Computed values

formula & space group & theory & result & lab value \\
\hline
tetragonal Al$_{4}$Ni$_{2}$PtCo & P4mm & PBEsol & Voigt–Reuss–Hill shear modulus 66.47 GPa; VRH Young's modulus 177.9 GPa; elastic constant C$_{11}$ 215.6 GPa; elastic constant C$_{12}$ 161.0 GPa; elastic constant C$_{13}$ 167.5 GPa; elastic constant C$_{33}$ 228.6 GPa & - \\
monoclinic NiPtTi$_{2}$ & P2$_{1}$/m & PET-OMat-S (machine-learned potential) & Voigt–Reuss–Hill shear modulus 40.39 GPa; VRH Young's modulus 112.0 GPa; Poisson's ratio (Hill) 0.387; longitudinal wave velocity of the polycrystalline aggregate 4.697 km s⁻¹; aggregate shear-wave velocity V$_{S}$ 2.016 km s⁻¹; Debye temperature derived from elastic moduli 277.5 K & - \\
rhombohedral MoLi$_{3}$O$_{3}$H$_{3}$ & R3 & PET-OMAD-S (machine-learned potential) & Voigt–Reuss–Hill shear modulus 35.00 GPa; VRH Young's modulus 83.94 GPa; elastic constant C$_{11}$ 111.8 GPa; elastic constant C$_{12}$ 31.77 GPa; elastic constant C$_{13}$ 8.89 GPa; elastic constant C$_{33}$ 99.75 GPa & - \\
monoclinic Hg$_{2}$Cs$_{2}$Se$_{3}$ & C2/m & PET-OMAD-S (machine-learned potential) & Voigt–Reuss–Hill shear modulus 8.63 GPa; VRH Young's modulus 22.49 GPa; Poisson's ratio (Hill) 0.303; longitudinal wave velocity of the polycrystalline aggregate 2.221 km s⁻¹; aggregate shear-wave velocity V$_{S}$ 1.180 km s⁻¹; Debye temperature derived from elastic moduli 120.5 K & - \\
orthorhombic nitrosyl bromide & Pnma & LDA & Voigt–Reuss–Hill shear modulus 10.62 GPa; VRH Young's modulus 27.90 GPa; Poisson's ratio (Hill) 0.313 & - \\
hexagonal elemental tin & P6$_{3}$/mmc & PET-OMat-S (machine-learned potential) & Voigt–Reuss–Hill shear modulus 18.29 GPa; VRH Young's modulus 46.69 GPa; elastic constant C$_{11}$ 61.75 GPa; elastic constant C$_{12}$ 26.29 GPa; elastic constant C$_{13}$ 17.24 GPa; elastic constant C$_{33}$ 68.58 GPa & Sn (I41/amd): shear modulus 21 GPa (polycrystal, rolled); Sn (β, I41/amd): Young's modulus 49.9 GPa (293 K) \\
tetragonal NiPt$_{4}$Co$_{4}$ & I4/mmm & EAM (force field) & Voigt–Reuss–Hill shear modulus 59.96 GPa; VRH Young's modulus 164.9 GPa; elastic constant C$_{11}$ 323.2 GPa; elastic constant C$_{12}$ 146.8 GPa; elastic constant C$_{13}$ 198.0 GPa; elastic constant C$_{33}$ 258.6 GPa & - \\
orthorhombic BiYLa$_{2}$O$_{4}$Te$_{2}$ & Amm2 & SevenNet-l3i5 (machine-learned potential) & Voigt–Reuss–Hill shear modulus 22.51 GPa; VRH Young's modulus 60.13 GPa; Poisson's ratio (Hill) 0.336; longitudinal wave velocity of the polycrystalline aggregate 3.630 km s⁻¹; aggregate shear-wave velocity V$_{S}$ 1.805 km s⁻¹; Debye temperature derived from elastic moduli 216.8 K & - \\
orthorhombic In$_{2}$Mg$_{3}$Ge$_{3}$ & Immm & PET-OMAD-S (machine-learned potential) & Voigt–Reuss–Hill shear modulus 12.83 GPa; VRH Young's modulus 35.43 GPa; Poisson's ratio (Hill) 0.381; longitudinal wave velocity of the polycrystalline aggregate 3.576 km s⁻¹; aggregate shear-wave velocity V$_{S}$ 1.571 km s⁻¹; Debye temperature derived from elastic moduli 192.1 K & - \\
NaCl-type neptunium monoselenide & - & PET-OMat-S (machine-learned potential) & Voigt–Reuss–Hill shear modulus 27.65 GPa; VRH Young's modulus 73.25 GPa; elastic constant C$_{11}$ 189.4 GPa; elastic constant C$_{12}$ 9.73 GPa; elastic constant C$_{44}$ 8.95 GPa; Poisson's ratio (Hill) 0.325 & - \\
orthorhombic ordered Sr$_{6}$AgIn$_{0.5}$Ga$_{0.5}$ & Cmmm & MACE-MPA-0 (machine-learned potential) & Voigt–Reuss–Hill shear modulus 10.56 GPa; VRH Young's modulus 26.60 GPa; Poisson's ratio (Hill) 0.260; longitudinal wave velocity of the polycrystalline aggregate 3.035 km s⁻¹; aggregate shear-wave velocity V$_{S}$ 1.729 km s⁻¹; Debye temperature derived from elastic moduli 163.8 K & - \\
orthorhombic ordered HfAuAl$_{1.5}$Ga$_{0.5}$ & Fmmm & PET-MAD-S 1.6 (machine-learned potential) & Voigt–Reuss–Hill shear modulus 59.45 GPa; VRH Young's modulus 152.0 GPa; Poisson's ratio (Hill) 0.279; longitudinal wave velocity of the polycrystalline aggregate 4.177 km s⁻¹; aggregate shear-wave velocity V$_{S}$ 2.314 km s⁻¹; Debye temperature derived from elastic moduli 299.3 K & - \\
tetragonal Co$_{8}$Mn & I4/mmm & SevenNet-l3i5 (machine-learned potential) & Voigt–Reuss–Hill shear modulus 74.92 GPa; VRH Young's modulus 170.4 GPa; elastic constant C$_{11}$ 238.8 GPa; elastic constant C$_{12}$ -67.25 GPa; elastic constant C$_{13}$ 59.26 GPa; elastic constant C$_{33}$ 125.7 GPa & - \\
hexagonal CoZr$_{2}$As$_{2}$ & P6$_{3}$/mmc & SevenNet-l3i5 (machine-learned potential) & Voigt–Reuss–Hill shear modulus 53.51 GPa; VRH Young's modulus 143.7 GPa; elastic constant C$_{11}$ 237.6 GPa; elastic constant C$_{12}$ 123.5 GPa; elastic constant C$_{13}$ 129.2 GPa; elastic constant C$_{33}$ 161.2 GPa & - \\
tetragonal In$_{3}$Sc$_{4}$N$_{7}$ & I4mm & PET-OMat-S+D3(BJ) (machine-learned potential) & Voigt–Reuss–Hill shear modulus 121.9 GPa; VRH Young's modulus 300.4 GPa; elastic constant C$_{11}$ 373.4 GPa; elastic constant C$_{12}$ 76.01 GPa; elastic constant C$_{13}$ 119.6 GPa; elastic constant C$_{33}$ 308.4 GPa & - \\
monoclinic NbTa$_{4}$CrC$_{6}$ & P2/m & PET-OMat-S (machine-learned potential) & Voigt–Reuss–Hill shear modulus 162.0 GPa; VRH Young's modulus 409.6 GPa; Poisson's ratio (Hill) 0.264; longitudinal wave velocity of the polycrystalline aggregate 6.525 km s⁻¹; aggregate shear-wave velocity V$_{S}$ 3.693 km s⁻¹; Debye temperature derived from elastic moduli 550.5 K & - \\
rhombohedral Al$_{6}$C$_{3}$N$_{2}$ & R$\bar{3}$m & PBEsol & Voigt–Reuss–Hill shear modulus 105.2 GPa; VRH Young's modulus 262.0 GPa; elastic constant C$_{11}$ 318.5 GPa; elastic constant C$_{12}$ 130.1 GPa; elastic constant C$_{13}$ 63.69 GPa; elastic constant C$_{33}$ 387.3 GPa & - \\
orthorhombic Rh$_{2}$CoSe$_{2}$O$_{2}$ & Imma & PET-OMAD-S (machine-learned potential) & Voigt–Reuss–Hill shear modulus 44.55 GPa; VRH Young's modulus 122.4 GPa; Poisson's ratio (Hill) 0.374; longitudinal wave velocity of the polycrystalline aggregate 5.234 km s⁻¹; aggregate shear-wave velocity V$_{S}$ 2.348 km s⁻¹; Debye temperature derived from elastic moduli 332.4 K & - \\
BeCdGe2As4 & I-42m & PET-MAD-S 1.6 (machine-learned potential) & Voigt–Reuss–Hill shear modulus 36.37 GPa; VRH Young's modulus 91.91 GPa; elastic constant C$_{11}$ 101.3 GPa; elastic constant C$_{12}$ 46.35 GPa; elastic constant C$_{13}$ 48.67 GPa; elastic constant C$_{33}$ 93.60 GPa & - \\
hexagonal PbTi$_{4}$C$_{3}$ & P6$_{3}$/mmc & PET-OMAD-S (machine-learned potential) & Voigt–Reuss–Hill shear modulus 104.1 GPa; VRH Young's modulus 256.5 GPa; elastic constant C$_{11}$ 331.8 GPa; elastic constant C$_{12}$ 97.57 GPa; elastic constant C$_{13}$ 80.96 GPa; elastic constant C$_{33}$ 264.9 GPa & - \\
cubic Ba$_{3}$GeO & Pm$\bar{3}$m & HSE06 & Voigt–Reuss–Hill shear modulus 28.25 GPa; VRH Young's modulus 68.95 GPa; elastic constant C$_{11}$ 80.25 GPa; elastic constant C$_{12}$ 21.54 GPa; elastic constant C$_{44}$ 27.53 GPa; Poisson's ratio (Hill) 0.221 & - \\
trigonal Zn$_{7}$CaO$_{8}$ & P3m1 & MACE-MPA-0+D3(BJ) (machine-learned potential) & Voigt–Reuss–Hill shear modulus 30.85 GPa; VRH Young's modulus 85.50 GPa; elastic constant C$_{11}$ 169.1 GPa; elastic constant C$_{12}$ 110.0 GPa; elastic constant C$_{13}$ 97.86 GPa; elastic constant C$_{33}$ 171.3 GPa & - \\
tetragonal GaCr$_{7}$ & I4/mmm & MACE-MPA-0 (machine-learned potential) & Voigt–Reuss–Hill shear modulus 118.4 GPa; VRH Young's modulus 294.5 GPa; elastic constant C$_{11}$ 346.1 GPa; elastic constant C$_{12}$ 131.0 GPa; elastic constant C$_{13}$ 106.5 GPa; elastic constant C$_{33}$ 341.5 GPa & - \\
Sc4CoCu3 & P4/mmm & MACE-MPA-0 (machine-learned potential) & Voigt–Reuss–Hill shear modulus 42.81 GPa; VRH Young's modulus 110.2 GPa; elastic constant C$_{11}$ 144.0 GPa; elastic constant C$_{12}$ 55.66 GPa; elastic constant C$_{13}$ 59.68 GPa; elastic constant C$_{33}$ 139.4 GPa & - \\